Simulation summary

## CdGe2Cl6 in C2/m
LDA results
mean atomic volume: 23.2 Å^3/atom

## NbMoRhAl in P4mm
PET-MAD-S 1.6 (machine-learned potential) results
remark: doubtful: the cell is unstable against strain in DFT
polycrystalline shear modulus in the Voigt-Reuss-Hill approximation: 69.54 GPa
Young's modulus (Voigt–Reuss–Hill average): 185.7 GPa
second-order elastic constant C11: 277.1 GPa
second-order elastic constant C12: 171.0 GPa
second-order elastic constant C13: 124.7 GPa
second-order elastic constant C33: 293.2 GPa

## ScAl2N3 in P3m1, at 4 GPa
PBEsol results
calculated minimum direct band gap: 3.012 eV

## Na3TaS2Se2 in Fmm2
PBEsol results
total (electronic + ionic) dielectric constant: 11.8

## MgCdZn2O4 in Cmmm, +0.75% shear strain between [010] and [001]
PBEsol results
calculated band gap: 0.83 eV

## rhombohedral BaPd2Zn in R-3m
r²SCAN results
heat of formation: -0.60 eV/atom

## hexagonal Y3Cu3SiGe2 in P-62m
HSE06 results
calculated band gap: 0.00 eV

## orthorhombic Na3HF2 in Immm
HLE16 results
orientationally averaged electronic relative permittivity εr,∞: 1.832
directionally averaged long-wavelength refractive index: 1.354

## orthorhombic ScBiOS2 in Ima2
DSH results
calculated band gap: 1.89 eV

## monoclinic InAl3Ga2N6 in Cm, (001) plane strained biaxially by -1.5%
HSEsol results
calculated band gap: 3.80 eV

## tetragonal GaAl2As3 in I-4m2, at 1 GPa
r²SCAN results
a: 3.999 Å
unit-cell parameter c: 16.92 Å
ρ_calc: 4.278 g/cm3
average nearest-neighbour interatomic distance: 2.445 Å
min. Ga–1NN distance: 2.449 Å
longest center-to-vertex distance in the Ga coordination polyhedron: 2.449 Å

## tetragonal Tl2CdZnF6 in P4/mmm, at 8 GPa
LDA (VWN) results
calculated band gap: 3.33 eV

## rhombohedral Al7P2Bi3Sb2 in R3m
PET-MAD-S 1.6 (machine-learned potential) results
polycrystalline shear modulus in the Voigt-Reuss-Hill approximation: 29.65 GPa
Young's modulus (Voigt–Reuss–Hill average): 75.04 GPa
second-order elastic constant C11: 93.96 GPa
second-order elastic constant C12: 32.59 GPa
second-order elastic constant C13: 29.08 GPa
second-order elastic constant C33: 111.6 GPa

## monoclinic Zn2HfO4 in C2/m, (010) plane strained biaxially by -0.5%
DD-RSH-CAM+SOC results
calculated minimum direct band gap: 6.190 eV

## rhombohedral FrBe2BO3F2 in R32, (0001) in-plane biaxial strain of +2%, no out-of-plane cell relaxation
r²SCAN results
average nearest-neighbour interatomic distance: 1.640 Å
min. Fr–1NN distance: 3.080 Å
longest center-to-vertex distance in the Fr coordination polyhedron: 3.080 Å

## AgLaPt in P4/nmm
MS-PBEl results
electronic density of states near the Fermi level (within about 0.2 eV): 0.444 states/eV per atom

## cubic CoMn in Pm-3m
r²SCAN results
electronic density of states near the Fermi level (within about 0.4 eV): 0.760 states/eV per atom
near-EF spin polarization: 71.14 %
highest zone-center phonon frequency of the computed cell: 319.4 cm⁻¹
maximum local spin moment: 3.076 μ_B

## BeZnS2 in P-4m2
r2SCANh results
calculated minimum direct band gap: 4.248 eV

## trigonal ZrSn2S5Se in P3m1, (0001) plane strained biaxially by +1.6%
sX-LDA results
calculated minimum direct band gap: 1.777 eV
strain energy per atom: 5.588 meV/atom
avg. in-plane stress (+ = tension): 2.480 GPa

## rhombohedral strontium zinc oxide in R-3m
PBEsol results
second-order elastic constant C13: 51.92 GPa
second-order elastic constant C33: 191.0 GPa
second-order elastic constant C44: 3.60 GPa
Poisson's ratio from the Hill-averaged bulk and shear moduli: 0.400

## monoclinic CaAs2 in P2_1/m
PET-OMAD-S (machine-learned potential) results
heat of formation: -0.77 eV/atom

## zircon-type hafnium silicate, (001) plane strained biaxially by -1.5%
r²SCAN results
strain energy per atom: 6.642 meV/atom
avg. in-plane stress (+ = tension): -6.765 GPa

## orthorhombic TaRh2 in Cmcm, (010) plane strained biaxially by -3.6%
r2SCAN+SOC results
electronic density of states near the Fermi level (within about 0.2 eV): 0.669 states/eV per atom
strain energy per atom: 49.54 meV/atom
avg. in-plane stress (+ = tension): -14.81 GPa

## rhombohedral Al2AsSb in R3m
LDA results
calculated band gap: 0.47 eV

## tetragonal YCuInAl4 in P4/mmm
r²SCAN results
phonon-limited basal-plane resistivity at 300 K: 14.85 μΩ cm
phonon-limited resistivity along the c axis at 300 K: 25.16 μΩ cm
λ: 0.445
electron MFP at 300 K: 8.781 nm

## rhombohedral GaAl4N5 in R3m
WC results
remark: doubtful: it includes the strain energy of another functional's geometry
heat of formation: -1.45 eV/atom

## rhombohedral zinc metasilicate in R3c
WC results
average electron effective mass: 0.33 m0

## monoclinic MoGeO2 in C2/m, (010) plane strained biaxially by -3%
PBEsol results
remark: without LO-TO splitting
maximum zone-center phonon frequency (no LO-TO splitting): 634 cm⁻¹

## tetragonal CsBeAs in P4/nmm
PBEsol results
remark: doubtful
orientationally averaged electronic relative permittivity εr,∞: 9.505
directionally averaged long-wavelength refractive index: 3.083

## tetragonal Pd2PtSn in P4/mmm, (001) plane strained biaxially by -4.5%
MACE-MPA-0 (machine-learned potential) results
lowest zone-center optical phonon frequency (negative if imaginary): 84.99 cm⁻¹

## CsNa2P in R3m
MACE-MPA-0 (machine-learned potential) results
K0: 17 GPa

## orthorhombic GaAl3PAs3 in Amm2
PET-OMat-S (machine-learned potential) results
mean atomic volume: 22.9 Å^3/atom